{"formula": "monoclinic HfO2(-111) fluorinated to 18.3 F atoms/nm²", "case": "As atom (bonded to 3 H, and to Hf of the surface) of intact adsorbed AsH3, adsorption density 0.76 nm⁻²", "xc": "HSE06 ΔSCF on r2SCAN+rVV10 geometries", "remark": "its lab check passed, but had no case like this; the surface is metastable, as it has a lower form; its calibration, in a metal, may not carry over; a bond of the surface opens", "BE(As 3d5/2) relative to E_vac of the surface prior to adsorption (single-line experimental calibration) [eV]": 49.25}
{"formula": "clean GaAs(110)", "case": "surface As atom (bonded to 3 Ga, and to Ga of the adsorbate; 0.1 Å below the adsorbate-free surface's top heavy atom) beside intact adsorbed GaMe3, adsorption density 0.74 nm⁻²", "xc": "r2SCAN ΔSCF on r2SCAN+rVV10 geometries", "remark": "its lab check passed, but had no case like this; its calibration, in a metal, may not carry over; at best metastable, as a reacted form is lower", "BE(As 3d5/2) relative to E_vac of the surface prior to adsorption (single-line experimental calibration) [eV]": 45.71}
{"formula": "bare In0.5Ga0.5As(110)", "case": "surface As atom (bonded to 2 Ga and In, and to Mo of the adsorbate; 0.4 Å below the adsorbate-free surface's top heavy atom) beside intact adsorbed MoO2Cl2, coverage 0.69 per nm²", "xc": "HSE06 ΔSCF on r2SCAN+rVV10 geometries", "remark": "its lab check passed, but had no case like this; the alloy is an ordered stand-in; its calibration, in a metal, may not carry over", "BE(As 3d5/2) relative to E_vac of the surface prior to adsorption (single-line experimental calibration) [eV]": 46.00}
{"formula": "clean (111) surface of copper", "case": "As atom (bonded to 3 N, and to Cu of the surface) of intact adsorbed As(NMe2)3, adsorption density 1.14 nm⁻²", "xc": "r2SCAN ΔSCF on r2SCAN+rVV10 geometries", "remark": "its lab check passed, but had no case like this; its calibration, in a metal, may not carry over", "As 3d5/2 core-level binding energy relative to E_F (calibrated against one experimental peak) [eV]": 43.21}
{"formula": "bare anatase TiO2(101)", "case": "As atom (bonded to 3 H, and to Ti of the surface) of intact adsorbed AsH3, coverage 0.86 per nm²", "xc": "HSE06 ΔSCF on r2SCAN+rVV10 geometries", "remark": "its lab check passed, but had no case like this; its calibration, in a metal, may not carry over", "BE(As 3d5/2) relative to E_vac of the surface prior to adsorption (single-line experimental calibration) [eV]": 48.60}